Computed values

crystal, space group, method, result
BaAl2Te4, "Cccm, orthorhombic", r2SCAN+rVV10, stiffness coefficient c11 63.9 GPa; stiffness coefficient c12 16.2 GPa; stiffness coefficient c13 15.1 GPa; stiffness coefficient c22 43.5 GPa; stiffness coefficient c23 13.2 GPa; stiffness coefficient c33 42.7 GPa
AgNiO(AsO4), P-1, r2SCAN+U, stiffness coefficient c44 39.5 GPa; stiffness coefficient c55 52.9 GPa; stiffness coefficient c66 57.6 GPa; stiffness coefficient c14 13.8 GPa; stiffness coefficient c15 24.4 GPa; stiffness coefficient c16 -8.8 GPa